Simulation summary

ωB97M-V//ωB97X-D3(BJ) predicts that the gas-phase dissociation TiF(NMe2)⁺ → TiF⁺ + NMe2 (remark: not checked against measurements; unsure, as CCSD(T) disagrees) has a dissociation energy at 0 K of 3.77 eV.